Simulation summary

Po$_2$SO$_3$ (Pn-3m)
functional: LDA
remark: doubtful: it includes the strain energy of another functional's geometry
energy of mixing ΔE$_{mix}$ (reference states: PoO$_2$ and PoS$_2$, both in space group Fm-3m): 384.2 meV per atom

Po$_2$S$_3$O (Pn-3m)
functional: r²SCAN
remark: doubtful: the cell and its end members may not have kept one structure
energy of mixing ΔE$_{mix}$ (reference states: PoO$_2$ and PoS$_2$, both in space group Fm-3m): 259.1 meV per atom